Calculated properties

Crystal; Symmetry; Case; Method; Remark; Electron work function [eV]
AlGe2S5Sb; P3m1, #156; sheet, 2 monolayers; r2SCAN+rVV10; doubtful; 4.15
MnFePdNi intermetallic; P4mm, #99; (110) facet, d_slab = 3.8 Å; GGA-PBEsol; -; 4.64
GaAl4 intermetallic; C2/m, #12; (001) facet, d_slab = 6.1 Å; GGA-PBEsol; -; 4.25
CdO; Fm-3m; (001) surface, 11.8 Å film; DFT-LDA; doubtful; 5.28